Calculated properties

compound, symmetry, theory, net magnetization [μ_B/atom]
BaFe2P4O14, "C2/c, no. 15", r²SCAN+U, 0.00
NiY4Te3, "Cmmm, no. 65", r²SCAN+rVV10, 0.00
CuC6H8O4·2H2O, "P-1, no. 2", r²SCAN+rVV10, 0.04
MnBi2Te4, "R-3m, no. 166", r²SCAN+rVV10, 0.00
Fe5Zn3, Cmmm, r²SCAN, 1.61
CaSr4Ba, "C2/m, no. 12", r²SCAN, 0.00
FeNb, "Pm-3m, no. 221", r²SCAN, 0.55
Sr3Co2WO9, C2/m, r²SCAN+U, 0.27